HISS predicts that a near-interface As dangling bond back-bonded to one Al, one Ga and one In in Al$_{2}$O$_{3}$/As-terminated In$_{0.5}$Ga$_{0.5}$As(001) (1.1 Å into the In0.5Ga0.5As from interface 1, the upper As-terminated (001) face of In0.5Ga0.5As against Al2O3, total charge 0, reaction: among the atoms of As-H + HF, a step that breaks As-H, Al-O and F-H and forms As-As, O-Al, O-Al, Al-O, Al-O and H-H) (remark: one path at one site in one model; a more direct path may be much lower; an end point may not be fully relaxed; may include a change elsewhere in the stack; not checked against measurements) has an energy of the transition state with respect to a lone neutral passivated site and a free HF molecule of 0.56 eV.